Calculated properties

compound & system & functional & remark & O K-edge XAS peak cross-section (1st of 2 peaks) [Mb] & σ_abs at O K-edge peak 2 of 2 [Mb] \\
\hline
low-density amorphous InGaZnO4 (4.75 g/cm³) & O atom (neighbours Ga at 1.80 Å (which has 4 O), Ga at 1.86 Å (4 O), Ga at 2.27 Å (4 O); 2.59 Å from the defect) at an O vacancy (charge 0; the missing O was bonded to 2 In and 1 Ga; nearest metals Ga at 1.4 Å, In at 2.0 Å, In at 2.0 Å, Ga at 3.1 Å and Zn at 3.1 Å), 1 eV broadening, energies calibrated against the measured ZnO peak & LAK with a full core hole on r2SCAN geometries & not checked against measurements; a learned potential made the glass & 0.91 & 0.86 \\